Computed values

Within r2SCAN meta-GGA, Cu-site Cd ($\mathrm{Cd_{Cu}}$) in Cu$_{2}$O$_{3}$ (copper sesquioxide) [Fdd2] (1 in 12) is found to have a lattice constant a of 9.730 Å, a lattice constant b of 12.07 Å, a lattice constant c of 3.439 Å, a mean distance from the doped site to its 4 nearest neighbours of 2.156 Å and a change in volume per atom of 2.990 %.